First-principles data

Within r2SCAN-D4//ωB97X-D3(BJ), gaseous Ge(allyl)Me3 (name: (allyl)trimethylgermane) (remark: not checked against measurements) is found to have an ionisation energy (vertical) of 8.42 eV and an AIE of 7.70 eV. gaseous ZnEt(vinyl) (name: ethyl(vinyl)zinc) was studied in PBE0-D3(BJ)//ωB97X-D3(BJ) (remark: not checked against measurements), where its ionisation energy (vertical) equals 8.82 eV and its AIE equals 8.31 eV. gaseous FeCp(SiH3)(CO) (name: carbonyl(cyclopentadienyl)(silyl)iron) was studied in r2SCAN-D4//ωB97X-D3(BJ) (remark: not checked against measurements), where its ionisation energy (vertical) equals 7.88 eV, its VEA equals 1.43 eV, its adiabatic electron affinity (EA_a) equals 1.82 eV and its first VDE of the corresponding monoanion equals 1.97 eV. Within PBE0-D3(BJ)//ωB97X-D3(BJ), gaseous SiCpCl2 (name: dichloro(cyclopentadienyl)silicon) (remark: not checked against measurements) is found to have an ionisation energy (vertical) of 8.43 eV, an AIE of 6.44 eV, a VEA of 1.47 eV, an adiabatic electron affinity (EA_a) of 2.52 eV and a first VDE of the corresponding monoanion of 3.30 eV. gaseous PtMe3(OH) (name: hydroxotrimethylplatinum) was studied in PBE0-D3(BJ)//ωB97X-D3(BJ) (remark: not checked against measurements), where its ionisation energy (vertical) equals 8.60 eV, its adiabatic IE with rearrangement upon ionization equals 7.66 eV, its VEA equals 0.37 eV, its AEA (anion consists of loosely bound fragments) equals 1.70 eV and its vertical detachment energy (VDE) of the anion as a loosely bound fragment complex equals 2.66 eV. gaseous MoOCl(OMe) (name: chloro(methoxo)oxomolybdenum) was studied in r2SCAN-D4//ωB97X-D3(BJ) (remark: not checked against measurements), where its ionisation energy (vertical) equals 8.29 eV, its AIE equals 7.96 eV, its VEA equals 1.19 eV, its adiabatic electron affinity (EA_a) equals 1.35 eV and its first VDE of the corresponding monoanion equals 1.48 eV. Within B2GP-PLYP-D3(BJ)//ωB97X-D3(BJ), gaseous Sc(OH) (name: hydroxoscandium) (remark: not checked against measurements; not a one-electron transition, so may not be a spectrum's first strong band) is found to have an ionisation energy (vertical) of 6.28 eV. Within r2SCAN-D4//ωB97X-D3(BJ), gaseous Ru(C2H4)(CO)2 (name: dicarbonyl(ethylene)ruthenium) (remark: not checked against measurements) is found to have an ionisation energy (vertical) of 8.30 eV, an AIE of 7.39 eV, a VEA of 0.89 eV, an adiabatic electron affinity (EA_a) of 1.59 eV and a first VDE of the corresponding monoanion of 2.81 eV. Within r2SCAN-D4//ωB97X-D3(BJ), gaseous NbF5(CO) (name: carbonylpentafluoroniobium) (remark: not checked against measurements) is found to have an ionisation energy (vertical) of 13.24 eV, an adiabatic IE with rearrangement upon ionization of 11.42 eV, a VEA of 0.93 eV, an adiabatic electron affinity (EA_a) of 2.17 eV and a first VDE of the corresponding monoanion of 2.89 eV. Within PBE0-D3(BJ)//ωB97X-D3(BJ), gaseous SbCl2(OMe) (name: dichloro(methoxo)antimony) (remark: not checked against measurements) is found to have an ionisation energy (vertical) of 10.36 eV, an AIE of 9.69 eV, an adiabatic electron affinity (EA_a) of 1.48 eV and a first VDE of the corresponding monoanion of 3.20 eV. Within B2GP-PLYP-D3(BJ)//ωB97X-D3(BJ), gaseous SH(OMe) (name: hydrido(methoxo)sulfur) (remark: not checked against measurements) is found to have an ionisation energy (vertical) of 9.50 eV, an AIE of 8.75 eV, an adiabatic electron affinity (EA_a) of 0.24 eV and a first VDE of the corresponding monoanion of 2.42 eV. gaseous AcOMe (name: methyl acetate) was studied in PBE0-D3(BJ)//ωB97X-D3(BJ), where its ionisation energy (vertical) equals 10.31 eV and its AIE equals 9.93 eV. Within r2SCAN-D4//ωB97X-D3(BJ), gaseous RhS (name: rhodium monosulfide) (remark: not checked against measurements) is found to have an ionisation energy (vertical) of 8.23 eV, an AIE of 8.19 eV, a VEA of 1.84 eV, an adiabatic electron affinity (EA_a) of 1.86 eV and a first VDE of the corresponding monoanion of 1.88 eV. Within CCSD(T)//ωB97X-D3(BJ), gaseous As(OMe)2 (name: dimethoxoarsenic) (remark: not checked against measurements) is found to have an ionisation energy (vertical) of 7.80 eV, an AIE of 6.90 eV, a VEA of 0.69 eV, an adiabatic electron affinity (EA_a) of 0.97 eV and a first VDE of the corresponding monoanion of 1.15 eV. Within ωB97M-V//ωB97X-D3(BJ), gaseous SbBr2(NH2) (name: amidodibromoantimony) (remark: not checked against measurements) is found to have an ionisation energy (vertical) of 9.80 eV, an AIE of 9.21 eV, a VEA of 0.30 eV, an adiabatic electron affinity (EA_a) of 1.83 eV and a first VDE of the corresponding monoanion of 3.06 eV. Within ωB97M-V//ωB97X-D3(BJ), gaseous SnMe3(CH2Ph) (name: (benzyl)trimethyltin) (remark: not checked against measurements) is found to have an ionisation energy (vertical) of 8.02 eV and an AIE of 7.46 eV. Within ωB97M-V//ωB97X-D3(BJ), gaseous BCl2(OPh) (name: dichloro(phenoxy)borane) (remark: not checked against measurements) is found to have an ionisation energy (vertical) of 9.23 eV, an AIE of 8.76 eV, an adiabatic electron affinity (EA_a) of 0.01 eV and a first VDE of the corresponding monoanion of 1.52 eV. gaseous Si(NCO)3 (name: tris(isocyanato)silicon) was studied in PBE0-D3(BJ)//ωB97X-D3(BJ) (remark: not checked against measurements), where its ionisation energy (vertical) equals 8.70 eV, its AIE equals 7.35 eV, its VEA equals 1.81 eV, its adiabatic electron affinity (EA_a) equals 2.71 eV and its first VDE of the corresponding monoanion equals 3.64 eV. gaseous P(O)H (name: hydridooxophosphorus) was studied in PBE0-D3(BJ)//ωB97X-D3(BJ) (remark: not checked against measurements), where its ionisation energy (vertical) equals 10.27 eV, its AIE equals 10.21 eV, its VEA equals 1.08 eV, its adiabatic electron affinity (EA_a) equals 1.21 eV and its first VDE of the corresponding monoanion equals 1.30 eV. gaseous MoO2Cl2(OMe2) (name: dichloro(dimethyl ether)dioxomolybdenum) was studied in r2SCAN-D4//ωB97X-D3(BJ) (remark: not checked against measurements), where its ionisation energy (vertical) equals 10.20 eV, its adiabatic ionization energy (cation is a weakly bound complex of fragments) equals 9.30 eV, its VEA equals 1.09 eV, its AEA (anion consists of loosely bound fragments) equals 2.21 eV and its vertical detachment energy (VDE) of the anion as a loosely bound fragment complex equals 2.98 eV. Within ωB97M-V//ωB97X-D3(BJ), gaseous HfCl3(OMe) (name: trichloro(methoxo)hafnium) (remark: not checked against measurements) is found to have an ionisation energy (vertical) of 11.33 eV, an AIE of 10.61 eV, an adiabatic electron affinity (EA_a) of 0.62 eV and a first VDE of the corresponding monoanion of 2.09 eV. Within r2SCAN-D4//ωB97X-D3(BJ), gaseous GeCl3(StBu) (name: (tert-butanethiolato)trichlorogermane) (remark: not checked against measurements) is found to have an ionisation energy (vertical) of 9.25 eV, an AIE of 8.89 eV, a VEA of 0.46 eV, an adiabatic electron affinity (EA_a) of 1.71 eV and a first VDE of the corresponding monoanion of 3.15 eV. Within r2SCAN-D4//ωB97X-D3(BJ), gaseous SiHMeCl (name: chlorohydrido(methyl)silicon) (remark: not checked against measurements) is found to have an ionisation energy (vertical) of 8.38 eV, an AIE of 7.36 eV, a VEA of 0.70 eV and a first VDE of the corresponding monoanion of 2.09 eV. Within CCSD(T)//ωB97X-D3(BJ), gaseous Zn(allyl)Cl (name: (allyl)chlorozinc) (remark: not checked against measurements) is found to have an ionisation energy (vertical) of 9.25 eV, an AIE of 8.69 eV, an adiabatic electron affinity (EA_a) of 0.42 eV and a first VDE of the corresponding monoanion of 1.49 eV.